Simulation summary

* B diffusion along the bcc Mo Σ3[1-10](111) STGB: r²SCAN (remark: this method missed its lab check) ΔE_sub of B relative to the most stable B state there 0.71 eV, E(B_i) − E(most stable B state there) 0.00 eV